Simulation summary

Calculations on cubic RhScPo (F-43m, #216) with r2SCAN yield an E_form of -0.94 eV per atom. With r2SCAN, we obtain for Sc4In3Sn (Pmma) an E_form of -0.54 eV per atom. With r2SCAN, we obtain for monoclinic FeHC5O4 (C2/m, #12) an E_form of -0.73 eV per atom. With r2SCAN, we obtain for quasi-skutterudite Sn13Ir4Sr3 an E_form of -0.46 eV per atom. With r2SCAN, we obtain for cubic ZnMo6Si (Pm-3, #200) an E_form of -0.17 eV per atom. With r2SCAN, we obtain for SrPd2Sn (Pnma) an E_form of -0.74 eV per atom. With r2SCAN, we obtain for tetragonal RuMnCr2 (P4mm, #99) an E_form of 0.01 eV per atom. With r2SCAN+rVV10, we obtain for monoclinic Bi2Ba6P (P2_1/c, #14) an E_form of -1.00 eV per atom.